Relaxed structures from a DFT study of amorphous Ir72Ta18N10; melt-quenched

They can include metastable forms, forms that only their symmetry keeps from distorting, and reference structures, such as a clean host or a free molecule. Many lattices were held, and may come from another functional. Learned potentials proposed many of the starting structures, and made any amorphous part.

A cell of the glass (101 Ir, 14 N and 25 Ta atoms), relaxed in PBEsol with its volume free:
140
Lattice="12.7027 0 0 0 12.7027 0 0 0 12.7027" pbc="T T T"
Ta 0.435 1.141 0.061
Ta 6.837 6.875 0.105
Ir 3.41 10.285 0.334
Ir 11.636 11.742 0.425
Ir 3.07 1.437 0.73
N 7.462 5.045 0.663
N 5.054 7.729 0.657
Ir 7.81 9.291 0.814
Ir 9.149 12.544 0.752
Ir 6.745 11.663 0.909
Ir 10.063 3.639 1.005
Ir 5.636 4.206 0.966
Ir 1.752 8.057 0.979
Ir 9.737 7.589 1.105
Ta 5.816 1.534 1.183
Ir 12.561 3.396 1.534
Ir 1.56 5.397 1.481
Ir 1.667 11.782 1.637
Ir 11.061 1.288 1.672
Ir 11.59 5.738 1.743
Ta 3.851 6.632 1.81
Ir 5.423 9.406 1.819
Ir 12.627 9.786 1.769
Ir 10.059 10.269 1.96
Ir 8.347 2.066 2.159
Ir 4.378 11.995 2.155
Ir 3.543 3.954 2.496
Ir 1.021 1.429 2.639
Ta 8.054 4.705 2.602
N 8.792 6.631 2.591
Ir 2.985 9.589 2.863
Ir 7.125 7.725 2.963
Ir 11.67 7.878 3.089
Ir 6.847 0.191 3.167
Ir 7.795 10.499 3.157
Ir 3.511 1.483 3.268
Ta 12.251 12.031 3.292
Ir 6.006 2.793 3.449
Ir 5.579 5.463 3.367
Ir 9.528 0 3.456
Ir 1.671 7.304 3.531
N 10.113 8.977 3.533
Ir 10.465 4.148 3.598
Ir 1.165 3.873 3.777
Ir 4.718 7.892 4.021
Ir 11.459 1.828 4.198
Ir 5.366 10.608 4.231
Ir 0.589 9.572 4.316
Ta 2.774 11.774 4.347
Ir 12.248 5.789 4.409
Ta 9.344 7.257 4.51
Ir 3.197 5.41 4.62
N 1.033 12.687 4.723
Ta 8.21 2.024 4.903
N 11.848 10.84 4.893
Ir 5.116 0.481 4.963
Ta 9.864 10.373 5.038
Ir 8.461 4.721 5.218
Ir 4.045 3.017 5.254
Ir 6.784 6.668 5.324
Ta 1.612 1.85 5.363
Ir 7.385 9.16 5.363
Ir 2.778 8.962 5.45
Ir 7.506 11.817 5.474
Ir 11.675 8.011 5.742
Ir 10.121 0.365 5.986
Ir 10.379 3.249 6.144
Ir 0.177 4.106 6.247
Ta 1.474 6.706 6.261
Ir 4.28 6.941 6.414
Ta 0.329 11.637 6.36
Ir 5.847 4.615 6.51
Ir 4.992 9.592 6.56
Ir 10.576 5.778 6.676
Ir 12.307 1.563 6.934
Ir 5.863 2.04 6.854
Ir 3.466 1.001 7.026
Ir 3.214 4.696 7.14
Ir 9.291 8.282 7.084
Ir 2.977 11.135 7.051
Ir 8.024 3.287 7.347
Ir 5.538 12.043 7.304
Ir 7.935 0.675 7.443
Ir 1.21 9.1 7.501
Ir 9.093 11.018 7.531
Ir 8.083 5.884 7.608
Ir 11.377 9.816 7.623
Ir 6.536 7.965 7.677
Ir 1.783 2.785 8.097
Ir 12.064 7.325 8.198
Ir 10.004 1.831 8.296
Ir 11.325 12.283 8.305
Ir 1.311 0.248 8.536
Ta 0.399 5.009 8.647
Ta 5.234 5.719 8.735
Ir 3.896 8.092 8.66
Ir 4.365 2.914 8.831
Ir 7.969 9.433 9.236
Ta 5.401 10.233 9.182
Ir 9.871 6.713 9.305
Ir 6.821 2.087 9.38
Ir 1.598 7.189 9.51
Ta 2.058 10.568 9.508
Ir 7.279 12.01 9.479
Ta 12.273 2.007 9.615
Ir 4.834 0.314 9.651
Ta 9.803 4.038 9.716
Ir 2.728 4.657 9.835
Ir 12.555 9.296 9.863
Ir 10.287 10.571 9.91
N 2.836 12.617 9.868
N 11.983 4.14 10.015
N 7.821 3.625 10.1
N 3.662 9.603 10.117
N 10.255 2.072 10.311
Ir 7.556 5.612 10.298
Ir 6.151 7.767 10.286
Ta 2.649 1.97 10.596
Ir 12.541 12.02 10.605
Ta 10.087 0.237 11.082
N 0.718 2.349 11.238
Ir 4.978 5.373 11.316
Ir 8.627 8.119 11.317
Ir 5.129 2.466 11.476
Ir 8.373 10.89 11.541
Ir 0.065 7.47 11.645
Ta 3.981 8.196 11.605
Ir 7.32 0.758 11.728
Ta 0.555 4.307 11.737
N 9.722 4.197 11.834
Ta 10.219 6.15 11.844
Ir 5.84 10.084 11.811
Ir 2.237 12.193 11.76
Ir 2.419 6.281 11.863
Ta 7.813 3.441 12.126
Ir 0.886 10.035 12.116
Ir 4.781 12.464 12.149
Ir 10.961 9.348 12.21
Ir 3.149 3.908 12.476
N 12.081 5.8 12.474

A cell of the glass (101 Ir, 14 N and 25 Ta atoms), relaxed in PBEsol with its volume free:
140
Lattice="12.6891 0 0 0 12.6891 0 0 0 12.6891" pbc="T T T"
Ir 11.316 0.552 0.054
Ir 3.844 7.569 0.051
Ir 9.347 8.286 0.312
Ir 3.882 4.917 0.399
Ir 9.706 11.117 0.368
Ir 8.583 2.939 0.482
Ta 12.483 10.927 0.468
N 6.259 11.178 0.5
Ir 6.527 7.949 0.552
Ir 11.913 8.388 0.579
Ta 4.545 10.102 0.588
Ta 8.405 5.752 0.71
Ir 12.264 5.496 0.755
Ir 12.189 2.954 0.902
Ir 1.81 9.222 1.011
Ta 1.387 1.087 1.24
Ta 6.103 3.463 1.168
Ir 6.572 0.352 1.262
Ir 3.983 0.151 1.562
Ta 7.604 10.146 1.585
Ir 3.488 2.691 1.651
Ir 10.279 4.348 1.974
Ir 10.242 1.684 2.111
Ta 1.551 4.387 2.235
Ir 6.068 5.866 2.152
Ir 10.648 6.897 2.224
Ir 0.908 7.088 2.281
Ir 3.498 6.571 2.378
Ir 11.2 12 2.533
Ir 8.129 7.53 2.638
Ir 9.997 9.463 2.649
N 4.233 9.788 2.618
Ir 2.193 11.392 2.669
Ir 8.663 12.289 2.724
Ir 7.801 2.126 2.793
Ir 12.687 9.943 2.942
Ta 5.651 8.375 3.15
Ir 5.287 1.674 3.214
Ir 12.546 1.74 3.348
N 6.585 10.173 3.413
Ir 4.444 4.309 3.516
Ta 5.001 11.495 3.595
Ir 2.548 1.213 3.758
Ir 12.095 5.222 3.807
Ta 2.752 8.928 3.816
N 0.85 8.337 3.88
Ir 7.117 4.363 4.001
Ir 9.394 5.645 4.174
N 8.537 3.052 4.387
Ir 10.525 3.185 4.411
Ir 2.019 5.792 4.372
Ta 11.751 7.728 4.534
Ta 0.443 12.142 4.475
Ir 10.263 0.568 4.711
Ta 8.1 10.604 4.705
Ir 7.094 0.359 4.757
Ir 1.181 3.409 4.781
Ir 6.998 6.784 4.839
Ir 4.278 6.914 4.844
Ir 10.841 10.494 4.838
Ir 9.239 8.172 4.978
Ir 2.858 11.381 5.277
Ir 4.521 0.634 5.506
Ir 5.553 2.978 5.522
N 2.471 9.459 5.752
Ir 3.35 4.232 5.947
Ir 12.226 1.785 6.079
N 12.463 10.94 6.118
Ta 8.454 2.352 6.289
Ir 0.351 6.102 6.272
Ir 5.819 8.64 6.269
N 12.448 8.034 6.407
Ir 5.625 11.167 6.528
N 9.521 0.578 6.626
Ta 2.305 1.777 6.621
Ta 10.986 4.443 6.554
Ir 7.084 4.759 6.722
N 9.031 4.304 7.038
Ir 3.363 8.169 7.048
Ir 9.488 9.651 6.979
Ir 8.052 11.882 7.032
Ta 0.973 9.531 7.066
Ir 4.952 6.108 7.166
Ir 10.693 7.205 7.187
Ta 10.962 11.933 7.219
Ir 1.017 12.243 7.187
Ir 6.314 1.134 7.274
Ir 7.96 7.345 7.267
Ir 0.802 3.797 7.515
Ir 3.725 12.41 7.857
Ir 10.334 1.85 8.049
Ir 2.508 5.77 8.008
Ta 4.77 3.512 8.06
N 3.454 1.777 8.4
Ta 7.141 9.687 8.488
Ir 0.145 1.45 8.644
Ir 4.552 9.938 8.665
Ir 7.311 3.044 8.771
Ta 9.144 5.361 8.844
Ir 12.634 6.169 8.835
Ir 6.55 5.685 9.144
Ir 1.762 8.014 9.138
Ir 11.895 8.611 9.113
Ir 1.986 10.722 9.196
Ir 9.536 10.986 9.235
Ir 11.357 3.925 9.258
Ir 4.398 7.361 9.315
Ir 9.365 8.2 9.297
N 3.372 4.27 9.392
Ir 7.959 0.612 9.498
Ir 12.197 11.27 9.464
Ir 5.283 1.303 9.613
Ta 2.109 2.676 9.785
N 7.549 11.199 9.816
Ir 10.623 0.416 10.254
Ir 9.345 2.676 10.38
Ir 3.973 11.91 10.478
Ir 1.389 0.21 10.585
Ta 2.872 5.716 10.737
Ir 5.011 3.729 10.794
Ir 5.759 8.802 10.938
Ir 0.321 4.878 10.996
Ir 3.27 9.419 10.988
Ir 12.414 2.339 11.085
Ir 7.97 7.034 11.059
Ir 0.683 9.303 11.143
Ir 7.607 4.45 11.232
Ta 11.102 6.981 11.186
Ir 10.805 9.717 11.203
Ir 8.134 9.76 11.275
Ta 6.371 11.892 11.307
Ir 5.556 6.163 11.483
Ir 3.781 1.517 11.839
Ir 6.514 1.897 11.815
Ir 10.382 4.464 11.879
Ir 8.755 0.593 12.072
Ir 1.286 7.021 12.306
Ir 1.872 3.316 12.406
N 0.594 12.678 12.375
Ir 2.481 11.532 12.602

A cell of the glass (101 Ir, 14 N and 25 Ta atoms), relaxed in PBEsol with its volume free:
140
Lattice="12.7005 0 0 0 12.7005 0 0 0 12.7005" pbc="T T T"
Ir 11.985 10.88 0.128
Ir 7.52 7.527 0.188
Ir 4.523 10.999 0.197
N 9.079 10.177 0.26
Ir 2.557 12.684 0.604
Ir 12.37 3.317 0.821
Ir 8.032 5.009 0.774
Ir 12.696 0.652 1.096
Ta 7.256 10.531 1.071
Ir 6.012 3.168 1.248
Ir 5.305 8.539 1.161
Ir 9.755 11.815 1.275
Ta 1.574 5.133 1.443
Ir 5.711 5.846 1.402
Ir 9.755 7.062 1.395
Ir 4.912 0.671 1.486
Ir 10.254 1.761 1.667
Ir 1.416 8.509 1.913
Ir 11.549 9.076 1.879
Ta 7.724 0.761 1.987
Ir 1.827 2.317 2.11
Ta 10.391 4.612 2.104
Ir 12.239 6.655 2.161
Ir 0.824 11.109 2.336
Ir 3.855 4.219 2.429
Ir 3.5 6.903 2.469
Ta 3.432 10.246 2.47
Ir 7.86 8.513 2.555
Ir 8.197 3.272 2.703
N 7.037 11.712 2.815
N 4.492 8.641 3.05
Ir 2.886 0.112 3.26
Ir 8.252 5.958 3.328
Ir 9.593 10.307 3.286
Ir 11.267 12.496 3.296
Ta 12.242 2.576 3.454
Ir 5.276 1.928 3.597
Ir 5.263 11.929 3.7
Ir 6.088 4.497 3.839
Ta 5.839 7.265 3.775
Ir 1.764 4.196 3.946
Ta 10.381 7.721 3.915
Ir 1.42 6.791 4.006
Ir 9.546 1.677 4.195
Ir 12.082 5.148 4.226
Ir 11.9 10.101 4.249
Ir 1.616 9.355 4.344
Ir 7.301 10.413 4.404
N 12.562 0.865 4.617
Ir 7.238 0.412 5.03
Ir 1.707 1.835 5.008
Ir 3.72 5.935 5.013
Ta 1.052 11.911 4.987
Ir 8.41 4.113 5.112
Ir 8.026 7.974 5.112
Ir 3.907 3.319 5.197
Ir 3.515 10.797 5.225
Ta 9.477 12.011 5.331
N 11.191 6.696 5.494
Ir 10.773 3.615 5.633
Ta 4.143 0.707 5.705
N 5.289 6.981 5.69
Ir 6.422 2.761 5.893
Ir 12.673 8.028 5.925
Ir 1.235 5.319 6.242
N 3.904 9.08 6.213
Ta 11.693 1.282 6.414
Ta 6.473 5.503 6.362
Ir 5.879 8.769 6.464
Ir 5.873 11.307 6.471
Ir 11.07 10.078 6.604
Ta 2.491 7.695 6.684
Ir 8.996 1.851 6.798
Ir 9.972 7.743 6.76
Ir 8.377 9.979 6.8
N 10.866 12.099 6.826
Ir 1.261 10.15 6.975
Ir 1.672 0.276 7.301
Ir 2.186 2.977 7.262
Ta 11.624 5.808 7.337
Ir 8.994 5.204 7.415
Ir 6.554 0.779 7.533
Ta 4.768 3.168 7.779
Ir 7.653 7.427 7.799
Ir 3.229 5.317 7.866
N 5.268 5.113 7.988
Ta 3.926 10.058 8.045
Ir 11.095 3.35 8.1
Ir 4.065 12.599 8.124
N 12.591 0.855 8.161
Ir 9.249 12.236 8.214
Ir 12.016 8.461 8.433
N 3.517 7.394 8.511
Ta 12.125 11.609 8.451
Ir 7.406 3.011 8.595
Ir 0.85 4.611 8.759
Ta 7.088 10.515 8.948
Ir 5.423 8.245 9.134
Ir 10.069 6.962 9.298
Ir 1.768 8.457 9.276
Ir 9.761 9.715 9.278
Ir 1.947 11.203 9.317
Ta 0.62 2.115 9.521
Ta 6.507 5.646 9.538
Ir 9.788 1.713 9.676
Ir 5.291 1.667 9.777
Ir 7.53 0.42 9.914
Ir 3.01 3.236 9.923
Ir 9.241 4.413 9.854
Ir 12.568 6.609 10.155
Ta 2.905 6.288 10.284
Ir 7.815 7.978 10.342
Ir 5.132 11.731 10.337
Ir 2.946 0.64 10.377
N 7.316 4.04 10.358
Ir 11.653 3.91 10.546
Ir 12.674 9.938 10.563
Ir 10.815 11.905 10.645
N 4.779 5.413 10.667
Ir 3.669 9.581 10.758
Ir 8.385 11.107 11.257
Ir 0.724 12.407 11.29
Ir 1.197 4.647 11.503
Ir 6.179 9.632 11.452
Ir 11.605 1.558 11.598
Ir 9.361 6.255 11.641
Ir 5.296 7.205 11.565
Ta 7.212 2.636 11.796
Ta 10.172 8.895 11.872
Ir 9.081 0.864 12.104
Ir 4.356 1.983 12.112
Ir 1.647 2.103 12.112
Ir 6.544 0.071 12.305
Ir 9.846 3.472 12.372
Ta 4.158 4.492 12.388
N 2.596 5.81 12.437
Ir 0.04 8.107 12.415
Ir 11.689 5.711 12.526
Ir 2.912 7.812 12.627
Ir 1.871 10.199 12.58
